Simulation summary

Q: What does SOGGA give for Au₆Y₄SiGe (space group Fmm2) (remark: doubtful: it includes the strain energy of another functional's geometry)?
A: The Y₂Au₃Ge–Y₂Au₃Si mixing energy (Pmm2 endmembers as reference) is -0.361 meV/atom.

Q: What does SOGGA give for Al₂GeSe(110) surface (space group I4̄2d) (t_film = 10.1 Å)?
A: The calculated direct gap Eg,dir is 0.676 eV.

Q: What does HSE06 give for the neutral germanium vacancy in Ag₄Sc₃Ge₂ (space group P31m) (27-atom supercell)?
A: The electronic density of states near the Fermi level (within about 0.4 eV) is 0.389 states/eV per atom.

Task: estimate the PBEsol result for Li₂NaSb(110) surface (space group Fm3̄m) (t_film = 16.7 Å).
Answer: surface energy σ 0.55 J/m^2

Q: What does r²SCAN give for germanium substituting for arsenic (site 1 of 2) in ordered Ca₄As₂.₅P₀.₅ (space group I4̄) (1 in every 10 substituted)?
A: The cell parameter a is 8.934 Å, the unit cell dimension c is 8.863 Å, the mean dopant–neighbour distance over the 8 closest atoms is 3.224 Å and the relative variation of the volume per atom is 0.798 %.

Task: estimate the PBEsol result for a (001) film of AuNi (thickness t ≈ 14 Å).
Answer: work function Φ 5.09 eV

Task: estimate the SG4 result for Pb substituting for Bi (4-fold site) in Ba2Pd4SbBi3 (space group C222) (1 in 9) (remark: doubtful: it includes the strain energy of another functional's geometry).
Answer: substitutional energy 0.29 eV

Q: What does BEEF-vdW give for MgHfAs2 (space group R3m)?
A: The electronic density of states near the Fermi level (within about 0.2 eV) is 0.232 states/eV per atom and the mean Fermi velocity ⟨vF⟩ is 6.085 10⁵ m/s.

Task: estimate the PBEsol result for gallium substituting for cobalt in D019 Co₃W (space group P6₃/mmc) (8.33% Ga-doped).
Answer: total magnetic moment per cell 0.001 μ_B and maximum site-projected spin moment 0.000 μ_B

Task: estimate the SevenNet-l3i5 (machine-learned potential) result for InPdMg₃ (space group C2/m).
Answer: lowest zone-center optical phonon frequency (negative if imaginary) 52.29 cm^-1

Q: What does PET-OMat-S (machine-learned potential) give for erbium substituting for titanium in B2 RuTi (space group Pm3̄m) (1 in every 16 substituted)?
A: The substitutional energy is 1.31 eV.

Q: What does PBEsol give for theta-alumina(100) surface (t_film = 5.7 Å)?
A: The E_vac − E_VBM is 7.03 eV.

Task: estimate the SOGGA result for Al₃CuNiCo(110) surface (space group P4mm) (t_film = 6.1 Å).
Answer: magnetization M 0.06 μB per atom

Task: estimate the PBEsol+D3(BJ) result for germanium substituting for phosphorus (next to 1 Ga and 3 In) in GaIn₄P₂As₃ (space group P1) (1 in every 6 substituted) (remark: doubtful: it includes the strain energy of another functional's geometry).
Answer: substitutional energy 1.14 eV

Q: What does r²SCAN give for In₄Rh₂IrBa(101̄0) surface (space group R3̄m) (t_film = 6.5 Å)?
A: The avg. NN distance rNN is 2.751 Å, the geometric slab thickness excluding atomic radii is 5.775 Å and the shortest interatomic distance is 2.536 Å.

Task: estimate the HSE06 result for Pd₃Co (space group I4/mmm).
Answer: magnetization M 0.77 μB per atom
As measured, Pd3Co (phase not stated) has a saturation moment per atom of 0.85 μB (extrapolated to 0 K and infinite field, magnetic induction).